Simulation summary

## O vacancy with added F near the interface of SiO2 on the (001) surface of Si (model 3), in the amorphous SiO2, 5.6 Å away from interface 1
TASK results
remark: one site in one model; one charge is only metastable; the same calculation in HSE06 missed its lab check
transition level above valence band of Si (+1/0): 1.01 eV
transition level above valence band of Si (0/-1): 1.13 eV

## O vacancy with 2 H atoms added near the interface between Si4O5N2 and Si(001), in the amorphous Si4O5N2, 0.6 Å away from interface 1
TASK results
remark: one site in one model; one charge is only metastable; the same calculation in HSE06 missed its lab check
transition level above valence band of Si (+2/+1): -0.54 eV
transition level above valence band of Si (+2/0): -1.58 eV
transition level above valence band of Si (+1/0): -2.62 eV